SrRuF6 in P-1 was studied in r²SCAN, where its nearest neighbours (Ru–F) equals 1.88 Å and its nearest neighbours (Sr–F) equals 2.66 Å.
Within r²SCAN, Co3Ni2Ir3 in C2/m, monoclinic is found to have a nearest neighbours (Co–Ni) of 2.51 Å, a nearest neighbours (Ni–Ni) of 2.51 Å, a nearest neighbours (Co–Ir) of 2.56 Å and a nearest neighbours (Ni–Ir) of 2.56 Å.
Fe4O4(AsO4)3 in P-43m was studied in r²SCAN+U, where its nearest neighbours (As–O) equals 1.69 Å and its nearest neighbours (Fe–O) equals 1.87 Å.
Within r²SCAN, Mg2Zn in Pnma, orthorhombic is found to have a nearest neighbours (Mg–Zn) of 2.77 Å.
Within r²SCAN+rVV10, CaAlC in R-3m, rhombohedral is found to have a nearest neighbours (Al–C) of 2.08 Å and a nearest neighbours (Ca–C) of 2.69 Å.
Ca2ScMgO in P4/mmm, tetragonal was studied in r²SCAN, where its nearest neighbours (Sc–O) equals 2.11 Å, its nearest neighbours (Ca–O) equals 2.59 Å and its nearest neighbours (Ca–Mg) equals 3.34 Å.
Within r²SCAN, MgHfPd2Sb2 in I-42d is found to have a nearest neighbours (Hf–Pd) of 2.70 Å, a nearest neighbours (Pd–Sb) of 2.72 Å and a nearest neighbours (Mg–Pd) of 2.78 Å.
C8H16N2O6Zn in P21/c, monoclinic was studied in r²SCAN+rVV10, where its nearest neighbours (H–O) equals 0.98 Å, its nearest neighbours (H–C) equals 1.09 Å, its nearest neighbours (C–O) equals 1.25 Å, its nearest neighbours (N–C) equals 1.47 Å and its nearest neighbours (Zn–O) equals 2.01 Å.
Within r²SCAN, Cu5InP in P4/mmm is found to have a nearest neighbours (Cu–P) of 2.34 Å, a nearest neighbours (Cu–Cu) of 2.59 Å and a nearest neighbours (Cu–In) of 2.69 Å.
Within r²SCAN, Y3ZnGa12 in P4/mmm, tetragonal is found to have a nearest neighbours (Ga–Ga) of 2.79 Å, a nearest neighbours (Zn–Ga) of 2.79 Å and a nearest neighbours (Y–Ga) of 2.98 Å.
Within r²SCAN, YSc3Se6 in P21/m is found to have a nearest neighbours (Sc–Se) of 2.62 Å and a nearest neighbours (Y–Se) of 2.87 Å.
Within r²SCAN, FeGa5 in I4/mcm is found to have a nearest neighbours (Fe–Ga) of 2.39 Å.
HfMnC in P-62m, hexagonal was studied in r²SCAN, where its nearest neighbours (Mn–C) equals 2.13 Å and its nearest neighbours (Hf–C) equals 2.41 Å.
C16H16N6 in P21/c was studied in r²SCAN+rVV10, where its nearest neighbours (C–H) equals 1.08 Å, its nearest neighbours (C–N) equals 1.33 Å and its nearest neighbours (C–C) equals 1.36 Å.
ScTiCu4 in P4/mmm was studied in r²SCAN, where its nearest neighbours (Cu–Cu) equals 2.58 Å, its nearest neighbours (Ti–Cu) equals 2.59 Å and its nearest neighbours (Sc–Cu) equals 2.72 Å.
Ti2Co3Zn2 in R-3m was studied in r²SCAN, where its nearest neighbours (Co–Zn) equals 2.39 Å and its nearest neighbours (Ti–Co) equals 2.42 Å.
Within r²SCAN, alpha-NiAs2 is found to have a nearest neighbours (Ni–As) of 2.36 Å.
Rb2CrBr2Cl2 in Cmce, orthorhombic was studied in r²SCAN+U+rVV10, where its nearest neighbours (Cr–Cl) equals 2.39 Å, its nearest neighbours (Cr–Br) equals 2.61 Å and its nearest neighbours (Rb–Cl) equals 3.38 Å.
Au2AgAl in P4/mmm, tetragonal was studied in r²SCAN, where its nearest neighbours (Au–Al) equals 2.68 Å and its nearest neighbours (Au–Ag) equals 2.92 Å.
LiCoGe in P4/nmm was studied in r²SCAN, where its nearest neighbours (Co–Ge) equals 2.30 Å and its nearest neighbours (Li–Ge) equals 2.77 Å.
Y3Pt4Ge13 in Cc, monoclinic was studied in r²SCAN, where its nearest neighbours (Ge–Ge) equals 2.47 Å, its nearest neighbours (Pt–Ge) equals 2.52 Å and its nearest neighbours (Y–Ge) equals 2.99 Å.
Cr2Ir in Fd-3m was studied in r²SCAN, where its nearest neighbours (Cr–Cr) equals 2.34 Å and its nearest neighbours (Cr–Ir) equals 2.75 Å.
Cs3Ce3ThSe8 in R-3m, rhombohedral was studied in r²SCAN+rVV10, where its nearest neighbours (Th–Se) equals 2.92 Å, its nearest neighbours (Ce–Se) equals 2.98 Å and its nearest neighbours (Cs–Se) equals 3.63 Å.
TiTaWIr in F-43m, cubic was studied in r²SCAN, where its nearest neighbours (Ta–W) equals 2.74 Å, its nearest neighbours (Ti–Ir) equals 2.74 Å and its nearest neighbours (Ti–W) equals 2.74 Å.